First-principles data

1. amorphous SiO2 with 4.1 OH/nm², reaction O-H* + O-NbF4* → (O)2NbF3* + HF (later ligand exchange; following O-H* + NbF5 → O-NbF4* + HF; the grafted Nb is bonded to one O and one OH of the surface), slab model with a 1.45 nm² lateral cell: HSE06-D3(BJ)//r2SCAN+rVV10 (remark: r2SCAN+rVV10 missed its lab check on barriers; a lower path may exist; one patch of a glass that a learned potential made; the saddle may be that of another motion) forward reaction barrier, E_a,fwd 1.12 eV, ΔE‡_rev (adsorbed products) 0.03 eV, overall barrier height, largest energy difference between any state and a later, higher one, counting desorption 1.30 eV
2. Si2H6* → 2 SiH3* reaction on silicon-terminated Mo3Si(110) carrying a 3.7 nm⁻² N(CH3)2 precoverage, slab area 1.35 × 10⁻¹⁴ cm² per cell: RPBE//rev-vdW-DF2 (remark: the layer rearranges into a higher form than its reference, and a lower one may exist; the search may have missed a lower arrangement of the layer; the clean surface's value is doubtful; the top lies below the separated reactants or products) ΔE_TS relative to the clean surface (gas-phase reference for both) 0.65 eV
3. gas-phase silylation Sc(Me-amd)Cp2 + Si2H6 → Sc(SiH3)Cp2 + SiH3N(C(CH3)(NCH3))(CH3), Me-amd: N,N'-dimethylacetamidinate: ωB97M-V//ωB97X-D3(BJ) (remark: not checked against measurements) ΔH of reaction at 298 K 126.5 kJ mol⁻¹, free enthalpy of reaction Δ_rG at 100 °C and 1 bar 120.0 kJ mol⁻¹, free enthalpy of reaction Δ_rG at 200 °C and 1 bar 118.4 kJ mol⁻¹, free enthalpy of reaction Δ_rG at 300 °C and 1 bar 116.8 kJ mol⁻¹, free enthalpy of reaction Δ_rG at 400 °C and 1 bar 115.2 kJ mol⁻¹
4. 3C-SiC in F-43m, interstitial Co, charge -1, no free-carrier scattering: r2SCAN + T-matrix and Boltzmann transport (remark: this method missed its lab check on dopants that give free carriers; the defect's scattering is probably a little low; may not be converged in the phonon mesh) threshold defect concentration (10% decrease in lattice thermal conductivity κ_lat, 300 K) 3.2e+18 per cm³, threshold defect concentration (50% decrease in lattice thermal conductivity κ_lat, 300 K) 7.6e+19 per cm³
5. clean Au(111), ordered monolayer of the carboxylic acid C12H24O2 (R-COOH → RCOO* + ½ H2, R = undecyl), packing density 5.49 molecules/nm², 2 per supercell: optB88-vdW on rev-vdW-DF2 geometries (remark: this kind of calculation missed its lab check; such changes were mostly too negative; noisy by about 0.05 eV; without the herringbone reconstruction) ΔWF upon coating -0.88 eV
6. orthorhombic HfO2 in Pca21, C–C defect pair (C_O–C_O), charge -1, spin 1/2, on the O site with 4 Hf at a mean 2.18 Å and the O site with 4 Hf at a mean 2.18 Å, about C1 symmetry, nucleus: Hf with 6 O at 2.03 to 2.86 Å and 2 C at 2.16 to 2.19 Å, 2.19 Å from the atom with the most spin: r2SCAN on HSE06 geometries (remark: the electron may be partly the host's own) local spin population from Voronoi analysis 0.005 electrons
7. Hf_Si substitutional defect near the interface of Hf0.5Zr0.5O2(100) in its orthorhombic phase on amorphous SiO2, 2.1 Å deep in the a-SiO2 layer measured from interface 2, bonded to 4 O: HISS (remark: one site in one model; shallow levels aren't counted; includes a wider rearrangement of the stack; a more oxidized form may be more stable; its depth differs with its charge) lowest-formation-energy charge state at the VBM of orthorhombic Hf0.5Zr0.5O2 4 e, most stable charge state for E_F at the conduction band minimum of orthorhombic Hf0.5Zr0.5O2 0.00 e
8. the reaction Al(N(CH3)2)2(CH3)* → Al(N(CH3)2)(CH3)* + N(CH3)2* on Al-terminated Al3Ti(110) precovered with 8.6 C per nm², 1.4 nm² cell: rev-vdW-DF2 (remark: the layer has a lower arrangement that the search missed; the surface itself rearranges; counts from the reactant's rearranged layer; may include a further rebuilding of the surface) Al–N distance in the transition state, breaking bond 3.06 Å, imaginary frequency of the transition state (magnitude, rigid slab) 92 cm^-1, zero-point energy correction to the forward activation energy -0.06 eV
9. reaction hfac* → CF2C(O)CHC(CF3)O* + F* on Al/Cu-terminated η2-CuAl(001) (axes b < c < a), hfac: hexafluoroacetylacetonate: optB88-vdW//rev-vdW-DF2 (remark: the same calculation in rev-vdW-DF2 missed its lab check; the top lies below the separated reactants or products) energy barrier for the surface reaction from the adsorbed initial state -0.01 eV
10. trigonal Ni2Al3 in P-3m1, brittle cleavage parallel to the (10-10) crystallographic plane, D513 structure, cut between atomic planes 1.16 Å apart, with Al outermost on one side and Ni and Al on the other, reconstructed in a cell of 6.30 × 6.30 Å at 101°: PBEsol on rescaled r2SCAN geometries (remark: not checked against measurements) work of cleavage into two relaxed surfaces with the energetically most favourable structure found at the r2SCAN level 3.85 J/m²
11. amorphous InGaZnO_x (In/Ga/Zn molar ratio 5/1/6), O atom (bonded to 2 In and 2 Zn; to 2 In and 1 Zn without the defect; 3.92 Å from the defect) at an O vacancy holding one H (charge -1; as H on metal; the missing O was bonded to 3 In and 1 Ga; nearest metals In at 2.2 Å, In at 2.6 Å, Ga at 2.7 Å, In at 2.8 Å and In at 3.3 Å): LAK on r2SCAN geometries (remark: such values missed their lab check; a learned potential made the glass; it may ionize in a larger cell; metals trap two of the electrons, and in HSE06 such forms are almost never as stable as charge +1) C_Q (e²qQ/h) of ¹⁷O 2.49 MHz
12. hexagonal La2O3, Zr–vacancy defect pair (Zr_La–V_O), charge 0, spin 1/2, on the O site with 4 La at a mean 2.39 Å, about Cs symmetry, nucleus: La with 7 O at 2.36 to 2.69 Å, 3.99 Å from the atom with the most spin, mean of 2 alike: PBEsol on HSE06 geometries (remark: this charge is never the stable one) local spin population from Voronoi analysis 0.008 electrons
13. gas-phase abstraction MoHCp(CO)3 + NH2 → MoCp(CO)3 + NH3: PW6B95-D3(BJ)//ωB97X-D3(BJ) (remark: the same calculation in ωB97M-V missed its lab check on transition metals' reaction enthalpies) ΔH of reaction at 298 K -162.9 kJ mol⁻¹
14. superlattice built from repeated rutile TiO2/SnO2 (100) bilayers, alternating 7 and 1 cation planes, zero stress: HSE06 on r2SCAN+rVV10 geometries (remark: not checked against measurements; the rutile cell can't hold a distortion that may lower it) formation energy from 0.875 rutile TiO2 and 0.125 rutile SnO2 29.9 meV per formula unit
15. a shorted capacitor of polar (Pca21) HfO2 (111) between Ru(0001) electrodes, 6 cation planes thick, hcp Ru strained to fit the film, abrupt single-domain model, polarization counted from cubic fluorite, with 1/2 H added for each outermost cation at its top interface, polarized away from the top interface: PBEsol with a finer k-mesh on r2SCAN+rVV10 geometries (remark: not checked against measurements; includes any change in the interface's reconstruction) interface hydrogenation energy with respect to the stoichiometric interface and H2 at 0 K, with no corrections applied -0.36 eV per H added
16. cubic Ir in Fm-3m, V solute substituting for Ir at the 60° dislocation with Burgers vector 1/2⟨110⟩, 1/2⟨110⟩(111) slip system, dislocation line along ⟨110⟩, one defect every 8.1 Å along the dislocation: RPBE on PBEsol geometries (remark: the same calculation in r2SCAN missed its lab check in other metals) dislocation binding energy E_b (E_b > 0 means attraction) 0.21 eV
17. near-interface V_O for SiO2 on polar 4H-SiC faces, model 3, 3.2 Å into a-SiO2 from interface 1 (a-SiO2 on Si-face (0001) 4H-SiC), 2 Si neighbors: HSE06 (remark: one site in one model) net magnetic moment (spin only) in charge state -2 0.00 μ_B, nearest Si–Si spacing across the vacancy for q = -2 4.14 Å
18. Si2H6* → 2 SiH3* on Si/Ti-terminated Ti5Si3(0001): harmonic transition-state theory on rev-vdW-DF2 (remark: this method missed its lab check on barriers; the program warned about an electronic state; it probably has a faster way to split; no saddle, as the path falls straight to the products) 200 °C forward rate constant, log10(k/s⁻¹) 11.9, 300 °C forward rate constant, log10(k/s⁻¹) 11.7, 400 °C forward rate constant, log10(k/s⁻¹) 11.7, log10 of the reverse reaction rate per site in s⁻¹ at unit coverages and 300 °C -2.4, common logarithm of the reaction probability per molecule striking the surface from the gas at 300 °C 0.0
19. Ta on Ru's site in amorphous Ru70Ta30, mean over sites: PBEsol on r2SCAN geometries (remark: the same calculation in r2SCAN missed its lab check; a learned potential made the glass; only 1 site gave a value; sites were chosen for an easy hop of the host's atom) vacancy-hop activation energy relative to Ru self-diffusion (migration barrier difference minus binding energy) -0.40 eV
20. hydroxylated monoclinic ZrO2(-111), with 4.5 bridging OH per nm², Cl atom (in ClH2Si; bonded to Si, and to Zr of the surface) of the adsorbed product of the step O-H* + SiH2Cl2 → O-SiH2Cl* + HCl, coverage 0.75 per nm²: r2SCAN ΔSCF on r2SCAN+rVV10 geometries (remark: not checked against measurements; the product may have lower forms) Cl 2p3/2 BE shift (reference: Cl attached to Si in SiH2Cl2 vapor) -3.09 eV, initial-state contribution to the chlorine 2p3/2 chemical shift from chlorine bonded to silicon in SiH2Cl2 vapour -1.37 eV, core-hole screening part of the Cl 2p3/2 CLS relative to Cl bonded to Si in an isolated SiH2Cl2 molecule -1.72 eV
21. SiI3CH2CHCH2 on Co/Si-terminated CoSi2(110): detailed balance with unit sticking on rev-vdW-DF2 (remark: this method missed its lab check on binding energies) log10 of the desorption rate constant in s⁻¹ at 200 °C 2.5, log10 of the desorption rate constant in s⁻¹ at 300 °C 5.6, log10 of the desorption rate constant in s⁻¹ at 400 °C 7.8
22. amorphous ternary oxide containing gallium and zinc in a mole ratio of 1 to 5, Zn atom (bonded to 4 O; 2.50 Å from the defect) at an O vacancy holding two H (charge +2; as one H on metal and a hydroxyl; the missing O was bonded to 1 Ga and 3 Zn; nearest metals Ga at 1.7 Å, Zn at 2.1 Å, Zn at 2.1 Å, Zn at 2.3 Å and Zn at 3.4 Å): LAK on r2SCAN geometries (remark: such values missed their lab check; a learned potential made the glass) zinc-67 quadrupolar coupling C_Q 27.6 MHz
23. Si-I, Bi–Si defect pair (Bi_Si–Si_i), spin state with total moment 1 μB for defect charge 0 and 0 μB for defect charge -1: HSE06 (remark: it has rearranged away from the named sites; such energies were too low in their lab check) classical (Franck-Condon) emission energy for radiative electron capture at charge 0 0.18 eV, vertical optical ionization energy, electron to the conduction band, initial charge state -1 0.25 eV, vertical photoluminescence energy for hole capture at charge -1 0.89 eV, vertical photoionization energy for hole emission from charge state 0 0.96 eV
24. rutile SnO2, Cr substituting for Sn, neutral defect with 2 unpaired electrons, concentration 1 × 10²⁰ cm⁻³: HSE06 (partly with r2SCAN force constants) + T-matrix and Boltzmann transport (remark: the same calculation in r2SCAN missed its lab check; leaves out scattering by the defect's spin or reorientation) average phonon-defect scattering rate at 1.5 THz due to force-constant changes only 0.53 ns⁻¹, average phonon-defect scattering rate at 2 THz due to force-constant changes only 1.6 ns⁻¹, average phonon-defect scattering rate at 3 THz due to force-constant changes only 8.1 ns⁻¹, average phonon-defect scattering rate at 4 THz due to force-constant changes only 33 ns⁻¹, average phonon-defect scattering rate at 6 THz due to force-constant changes only 36 ns⁻¹, average phonon-defect scattering rate at 8 THz due to force-constant changes only 85 ns⁻¹